Calculated properties

InAl3Sb4 in P1 | DFT-LDA | calculated electronic band gap: 0.84 eV
monoclinic ordered ZrS1.75Se0.25 in Cm, two-dimensional (2D) nanosheet, 3-layer-thick film | DFT-LDA | E_vac − E_CBM: 5.60 eV
hexagonal ScTiNi4Ga2 in P-6m2, neutral vacancy on the Ni sublattice (V_Ni) (next to 3 Ga, 4 Ni, 3 Sc and 1 Ti), simulation box of 32 atoms | HSE06 hybrid DFT | DOS near EF (about ±0.4 eV): 0.465 states/eV per atom
rhombohedral ordered In0.5Ga0.5MnO3 in R3, neutral vacancy on the In sublattice (V_In), vs. pure elements, 40 atoms/cell | r2SCAN meta-GGA | ΔEf: 3.68 eV
tetragonal HfTiNbPd in P4mm, (110) facet, film thickness 9.2 Å | r2SCAN meta-GGA | surface energy per unit area: 2.04 J m-2
rhombohedral NiGaSi2O6 in R3 | PET-OMat-S (machine-learned potential) | average volume per atom: 9.3 Å³ per atom
orthorhombic V5Co in Cmmm, (010) facet, film thickness 12.2 Å | HISS | calculated electronic band gap: 0.00 eV
tetragonal Ta4AlSi in I422, (100) facet, film thickness 9.3 Å | HSE12s | E_vac − EF: 3.67 eV